PET-OMat-S (machine-learned potential) gives tetragonal Mo-Co-Ni compound MoCoNi2 (space group I4/mmm, no. 139) a formation enthalpy of -0.05 eV per atom.

r²SCAN+SOC gives titanium replacing hafnium (Ti_Hf) in trigonal AsHfPZr (space group P-3m1, no. 164) (1 in every 8 substituted) a D(E) averaged from about 0.4 eV below to about 0.4 eV above E_F of 0.280 states/eV per atom.

PBEsol+D3 gives fluorine replacing oxygen (F_O) (1-fold site) in tetragonal BaBrH5O3 (space group P4/nmm, no. 129) (1 in every 12 substituted) (remark: doubtful: it includes the strain energy of another functional's geometry) a ΔE_sub of 2.13 eV.

DFT-LDA gives the (11-20) surface plane of rhombohedral potassium hexafluoroiridate(V) (space group R-3m, no. 166) (11.4 Å thick layer) an electron work function of 7.09 eV.

MACE-MPA-0 (machine-learned potential) gives rhombohedral Fe-Co compound Fe5Co2 (space group R-3m, no. 166) (remark: without LO-TO splitting) a highest phonon wavenumber at q = 0 (without LO–TO splitting) of 264 cm^-1.

DFT (PBEsol) gives chlorine replacing boron (Cl_B) in monoclinic nickel monoboride (space group C2/c, no. 15) (1 in every 16 substituted) a D(E) averaged from about 0.4 eV below to about 0.4 eV above E_F of 0.410 states/eV per atom.

HSE06 hybrid DFT predicts that orthorhombic Sc-Nb-Pt-Sn compound ScNbPt2Sn2 (space group Pmn21, no. 31) has a calculated smallest valence-to-conduction band gap at the same k-point of 1.200 eV and a harmonic mean of the directional hole effective masses of 0.730 m₀.

r2SCAN meta-GGA gives the neutral yttrium self-interstitial (Y_i) in trigonal Mg-Y-Pd-Ga compound Mg3Y3PdGa2 (space group P31m, no. 157) (27 atoms/cell) (remark: doubtful: a label or description may not fit the structure that was computed) a maximum host-atom displacement of 3.192 Å.

vdW-DF3-opt2 predicts that orthorhombic Hf-Ti-Ni compound Hf2TiNi2(001) surface (space group Immm, no. 71) (8.4 Å thick layer) has an electron work function of 3.58 eV.

HSE06 hybrid DFT gives tetragonal Ga-Sn compound Ga8Sn (space group I4/mmm, no. 139) (remark: doubtful: it includes the strain energy of another functional's geometry) a formation enthalpy of 0.09 eV per atom.

r2SCAN meta-GGA predicts that a neutral Al vacancy (site 3 of 4) in InGa2Al5N8 (space group Pmm2) (32-atom cell, from the pure elements) has an energy of formation of 7.30 eV.

DFT-LDA gives N substituting for S in Ti5S4 (space group I4/m) (1 in 12) a D(E) averaged from about 0.4 eV below to about 0.4 eV above E_F of 0.750 states/eV per atom.

HSE06 hybrid DFT gives a neutral palladium vacancy defect (Vac_Pd) in tetragonal Pd-Zn compound PdZn3 (space group I4/mmm, no. 139) (36 atoms/cell) a D(E) averaged from about 0.4 eV below to about 0.4 eV above E_F of 0.203 states/eV per atom.

r²SCAN+rVV10 gives monoclinic Ni-Cu compound Ni5Cu6 (space group C2/m, no. 12) (remark: doubtful: it includes the strain energy of another functional's geometry) a formation enthalpy of 0.05 eV per atom.

DFT-LDA predicts that a neutral phosphorus-on-arsenic antisite defect (P_As) (site 4 of 4) in rhombohedral Al4As4B3P3 (space group R3m, no. 160) (56 atoms per supercell, pure elements as reference) (remark: doubtful: it includes the strain energy of another functional's geometry) has an energy of formation of -0.61 eV.

DFT (PBEsol) gives tetragonal BaBiCa2PbSSb (space group I4mm, no. 107) an electron effective mass of 0.28 m₀.